Simulation summary

regular Hf-O bond near the interface of HfO2/nitrided SiO2 on Si(001), 1.1 Å into the amorphous SiO2 from interface 2, the first interface of SiO2 with HfO2, total charge 0, reaction: Hf-O + HF → Hf-F + H-O
functional: DFT (r2SCAN)
remark: one path at one site in one model; may include a change elsewhere in the stack; no saddle lies above both ends; not checked against measurements
apparent reaction barrier measured from the isolated neutral site and gaseous HF: 1.31 eV